Computed values

* non-crystalline InGaZnO₄ formed by cooling at 270 kelvin per picosecond, O atom (neighbours In at 2.05 Å (which has 5 O), In at 2.05 Å (5 O), In at 2.10 Å (6 O)), undefected host, quenched structure no. 1, broadening width 1 eV, energies corrected to reproduce the experimental peak in ZnO: r²SCAN with a full core hole (remark: not checked against measurements; a learned potential made the glass) O K-edge XAS peak cross-section (1st of 4 peaks) 0.72 Mb, X-ray absorption cross-section σ at the 2nd of 4 O K-edge peaks 0.81 Mb, O K-edge XANES intensity at the top of peak 3 of 4 (as a cross section) 0.63 Mb, O K-edge XAS peak cross-section (peak 4 of 4) 0.45 Mb
* amorphous phase of In-Ga-Zn-O with 3:1:1 cation stoichiometry, O atom (neighbours In at 2.01 Å (which has 5 O), In at 2.07 Å (5 O), In at 2.08 Å (6 O); 2.83 Å from the defect) at an O vacancy (charge 0; the missing O was bonded to 3 In; nearest metals In at 1.7 Å, In at 1.8 Å, In at 2.2 Å, In at 3.2 Å and Ga at 3.6 Å), convolved with a 1 eV broadening function, energies calibrated on the observed peak of ZnO: LAK with a full core hole on r²SCAN geometries (remark: not checked against measurements; a learned potential made the glass) O K-edge XAS peak cross-section (1st of 3 peaks) 0.84 Mb, X-ray absorption cross-section σ at the 2nd of 3 O K-edge peaks 0.68 Mb, O K-edge XANES intensity at the top of peak 3 of 3 (as a cross section) 0.67 Mb
* amorphous phase of In-Ga-Zn-O with 4:2:3 cation stoichiometry, O atom (of a hydroxyl; neighbours Ga at 1.93 Å (which has 4 O), In at 2.28 Å (6 O); H at 1.010 Å; 1.01 Å from the defect) at interstitial H (charge +1; as a hydroxyl; nearest metals Ga at 2.4 Å, In at 2.7 Å, Ga at 2.8 Å, In at 2.8 Å and In at 2.8 Å), convolved with a 1 eV broadening function, energies calibrated on the observed peak of ZnO: r²SCAN with half a core hole (remark: not checked against measurements; a learned potential made the glass) O K-edge XAS peak cross-section (1st of 2 peaks) 0.77 Mb, X-ray absorption cross-section σ at the 2nd of 2 O K-edge peaks 1.40 Mb
* amorphous phase of In-Ga-Zn-O with 2:1:1 cation stoichiometry, O atom (neighbours Ga at 1.84 Å (which has 4 O), Zn at 2.01 Å (4 O), In at 2.10 Å (5 O); 2.46 Å from the defect) at an O vacancy (charge +2; the missing O was bonded to 2 In and 1 Zn; nearest metals In at 2.2 Å, Zn at 2.4 Å, In at 2.4 Å, In at 3.1 Å and Zn at 3.2 Å), convolved with a 1 eV broadening function, energies calibrated on the observed peak of ZnO: r²SCAN with a full core hole (remark: not checked against measurements; a learned potential made the glass) O K-edge XAS peak cross-section (1st of 3 peaks) 1.08 Mb, X-ray absorption cross-section σ at the 2nd of 3 O K-edge peaks 0.51 Mb, O K-edge XANES intensity at the top of peak 3 of 3 (as a cross section) 0.41 Mb
* amorphous In-Ga-O with In:Ga = 1:1, O atom (neighbours Ga at 1.89 Å (which has 4 O), Ga at 1.91 Å (4 O), In at 2.40 Å (5 O)), no defects, quench no. 1, restructured to lower energy, spectral broadening 1 eV, energy calibration based on the experimental peak position of ZnO: r²SCAN with half a core hole (remark: not checked against measurements; a learned potential made the glass) O K-edge XAS peak cross-section (1st of 3 peaks) 1.04 Mb, X-ray absorption cross-section σ at the 2nd of 3 O K-edge peaks 0.97 Mb, O K-edge XANES intensity at the top of peak 3 of 3 (as a cross section) 1.04 Mb
* amorphous In-Zn-O with In:Zn = 1:3, O atom (neighbours Zn at 1.95 Å (which has 5 O), Zn at 1.96 Å (4 O), Zn at 1.97 Å (5 O), Zn at 1.97 Å (4 O)), undefected host, quenched structure no. 2, broadening width 1 eV, energies corrected to reproduce the experimental peak in ZnO: r²SCAN with a full core hole (remark: not checked against measurements; a learned potential made the glass) O K-edge XAS peak cross-section (1st of 3 peaks) 0.98 Mb, X-ray absorption cross-section σ at the 2nd of 3 O K-edge peaks 1.00 Mb, O K-edge XANES intensity at the top of peak 3 of 3 (as a cross section) 0.45 Mb
* amorphous In2O3, O atom (neighbours In at 2.11 Å (which has 5 O), In at 2.12 Å (6 O), In at 2.13 Å (6 O), In at 2.34 Å (6 O)), defect-free, quenched sample 3, 1 eV broadening, energy scale calibrated to ZnO's measured peak: r²SCAN with half a core hole (remark: not checked against measurements; a learned potential made the glass) O K-edge XAS peak cross-section (1st of 3 peaks) 1.33 Mb, X-ray absorption cross-section σ at the 2nd of 3 O K-edge peaks 1.05 Mb, O K-edge XANES intensity at the top of peak 3 of 3 (as a cross section) 0.33 Mb
* amorphous phase of In-Ga-Zn-O with 1:3:2 cation stoichiometry, O atom (neighbours Ga at 1.87 Å (which has 4 O), Ga at 1.91 Å (4 O), Zn at 2.04 Å (4 O)), undefected host, quenched structure no. 2, broadening width 1 eV, energies corrected to reproduce the experimental peak in ZnO: r²SCAN with half a core hole (remark: not checked against measurements; a learned potential made the glass) O K-edge XAS peak cross-section (1st of 3 peaks) 1.43 Mb, X-ray absorption cross-section σ at the 2nd of 3 O K-edge peaks 1.26 Mb, O K-edge XANES intensity at the top of peak 3 of 3 (as a cross section) 0.51 Mb